FeNa2F5 (C2/c) | DFT-HSE06 | V/N: 13.6 A^3/atom